Calculated properties

HfTiN2 (No. 123) (+3.6% shear, axes [100] and [001]) was studied in vdW-DF, where its electronic DOS in a window of about ±0.2 eV centered on the Fermi energy equals 0.444 states/eV per atom, its avg. Fermi velocity v_F equals 6.815 10⁵ m/s, its elastic strain energy equals 5.634 meV/atom and its shear stress σ_s equals 4.670 GPa. Within PBE, NiCu (No. 187) (remark: doubtful) is found to have an electronic DOS in a window of about ±0.2 eV centered on the Fermi energy of 0.832 states/eV per atom. Within PBE, Ca2AgSn (Amm2) is found to have an electronic DOS in a window of about ±0.2 eV centered on the Fermi energy of 0.484 states/eV per atom. Within LDA, TaCoW2 (No. 216) (+3% (001) biaxial strain) (remark: not the ground state) is found to have an electronic DOS in a window of about ±0.2 eV centered on the Fermi energy of 0.995 states/eV per atom, an avg. Fermi velocity v_F of 2.585 10⁵ m/s, a spin polarization near the Fermi level of -3.29 % and a largest local spin magnetic moment μ_spin of 1.011 μ_B.